The band of the twist of CH2 bonded to C and N (mixed with the rock of CH3 bonded to C; the lower in wavenumber of 2 such; 2 modes per cell) at the reacting site after the step O-H* + Hf(NEtMe)4 → O-Hf(NEtMe)3* + HNEtMe on Ge(100)-(2×1), with one OH and one H on each dimer, and every OH on the same side of the row (1.3 nm² cell) was studied in r²SCAN+rVV10 (remark: the product may have lower forms), where its share of the named motion in the band equals 73 %.